Calculated properties

| Compound | Method | Remark | Thermochemical onset at 0 K [eV] |
|---|---|---|---|
| reaction LaCl3(PH3)(g) + e⁻ → LaCl2(PH3)⁺(g) + Cl⁻(g) + e⁻ | CCSD(T)//ωB97X-D3(BJ) | not checked against measurements | 7.24 |